Simulation summary

| compound | symmetry | theory | inverse screening length [Å⁻¹] |
|---|---|---|---|
| InKS₂ | #166 | a fit to the RPA's screening (on r2SCAN's bands) | 1.25 |